SnBa2O2Se2 [I4/mmm] by r2SCAN => √⟨u_c²⟩ of Ba at 298 K 0.107 Å, square root of the mean-square displacement (MSD) of Ba along an axis normal to c at 298 K 0.089 Å, √⟨u_c²⟩ of Sn at 298 K 0.075 Å, square root of the mean-square displacement (MSD) of Sn along an axis normal to c at 298 K 0.078 Å, √⟨u_c²⟩ of O at 298 K 0.110 Å, square root of the mean-square displacement (MSD) of O along an axis normal to c at 298 K 0.102 Å
hexagonal WSi2 [P6222] by r2SCAN => √⟨u_c²⟩ of W at 298 K 0.048 Å, square root of the mean-square displacement (MSD) of W along an axis normal to c at 298 K 0.045 Å, √⟨u_c²⟩ of Si at 298 K 0.060 Å, square root of the mean-square displacement (MSD) of Si along an axis normal to c at 298 K 0.060 Å
stillwellite-type PrGeBO5 [P31] by r2SCAN => √⟨u_c²⟩ of O at 298 K 0.078 Å, square root of the mean-square displacement (MSD) of O along an axis normal to c at 298 K 0.093 Å
GaPdSc [Pnma] by r2SCAN => Ga a-axis RMS displacement at 298 K 0.145 Å, root-mean-square displacement of gallium atoms along b at 298 K 0.082 Å, √⟨u_c²⟩ of Ga at 298 K 0.082 Å
ABW-type LiZnPO4·H2O by r2SCAN => H a-axis RMS displacement at 298 K 0.216 Å, root-mean-square displacement of hydrogen atoms along b at 298 K 0.241 Å, √⟨u_c²⟩ of H at 298 K 0.346 Å, P a-axis RMS displacement at 298 K 0.091 Å, root-mean-square displacement of phosphorus atoms along b at 298 K 0.100 Å, √⟨u_c²⟩ of P at 298 K 0.106 Å
CdBeSi2P4 [I-4] by r2SCAN => √⟨u_c²⟩ of P at 298 K 0.078 Å, square root of the mean-square displacement (MSD) of P along an axis normal to c at 298 K 0.078 Å
perovskite TmLaO3 by r2SCAN => La a-axis RMS displacement at 298 K 0.072 Å, root-mean-square displacement of lanthanum atoms along b at 298 K 0.084 Å, √⟨u_c²⟩ of La at 298 K 0.077 Å, Tm a-axis RMS displacement at 298 K 0.062 Å, root-mean-square displacement of thulium atoms along b at 298 K 0.064 Å, √⟨u_c²⟩ of Tm at 298 K 0.063 Å
Nb16Ba3O23 [Cmmm] by r2SCAN => O a-axis RMS displacement at 298 K 0.070 Å, root-mean-square displacement of oxygen atoms along b at 298 K 0.072 Å, √⟨u_c²⟩ of O at 298 K 0.072 Å